Simulation summary

Compound  Symmetry  Functional  Result
CaScMg4  C2/m  DFT-r2SCAN  field gradient Vzz (Ca) 2.06 ×10²¹ V/m²; field gradient's asymmetry (Ca) 0.32; quadrupole coupling size (Ca) 2.03 MHz; highest NQR line (Ca) 0.430 MHz; field gradient Vzz (Sc) 1.48 ×10²¹ V/m²; field gradient's asymmetry (Sc) 0.47
Ti2Ag  I4/mmm  DFT-r2SCAN  absorption of a small sphere in water (400 to 700 nm) 14 μm²/μm³; absorption of a small sphere in water (700 to 1350 nm) 3.8 μm²/μm³
Cs2VBr5Cl  Fmm2  r2SCAN+U+rVV10  site moments (V) 1.02 μB
V2O3(OH)  Pm  r2SCAN+U  electron density of states mass 1.4 m_e; effective density of conduction states at 300 K 4.3e+19 per cm³; distance to the next conduction band of its spin 0.38 eV; distance to the conduction bottom of the other spin 1.19 eV; hole mass 4.8 m_e; hole density of states mass 5.6 m_e
HfTi2Ni4As4  Pm  DFT-r2SCAN  electrons per atom (filled shells, Hf 5d) 3.2; band centre from the Fermi level (filled shells, Hf 5d) -3.45 eV; electrons per atom (filled shells, Ti 3d) 3.0; band centre from the Fermi level (filled shells, Ti 3d) -2.39 eV; electrons per atom (filled shells, Ni 3d) 8.9; band centre from the Fermi level (filled shells, Ni 3d) -2.41 eV
Eu2SiS4 (europium thiosilicate)  P21  DFT-r2SCAN  mean electron effective mass 0.71 m_e
Hf2MnCoIr2Al2  P-4m2  DFT-r2SCAN  log moment slope with log volume 0.88; hydrostatic bulk modulus 175 GPa
Zr2NbBi  P4/mmm  DFT-r2SCAN  formation energy -0.24 eV/atom